First-principles data

With HSE06, we obtain for W on In's site next to a vacancy of In in InGaZnO4 [P2/m] (Ga and Zn ordered in rows, charge +1, spin 1/2, on the In site with 6 O at a mean 2.19 Å and the In site with 6 O at a mean 2.19 Å, about C1 symmetry, nucleus: W with 6 O at 1.80 to 2.17 Å, part of the defect, 5.23 Å from the atom with the most spin) (remark: transition-metal guests' couplings missed their lab check; the PAW potential made test molecules' isotropic parts too large; the isotropic part lacks core polarization; in a test radical the isotropic part was over 25% off the all-electron value) a ¹⁸³W hyperfine tensor principal value of smallest magnitude of 0.02 MHz, a principal ¹⁸³W hyperfine coupling constant (second largest in magnitude) of -0.05 MHz and a largest-magnitude principal value of the ¹⁸³W hyperfine tensor of -0.06 MHz.